We ran PET-OMat-S (machine-learned potential) on Au2Zr [I4/mmm, no. 139] (remark: without LO-TO splitting) and found that its top zone-centre optical mode is 171 cm-1.
When Pd3PtSiGe3 [Pm, no. 6] is calculated with MACE-MPA-0 (machine-learned potential) (remark: without LO-TO splitting), the top zone-centre optical mode is 309 cm-1.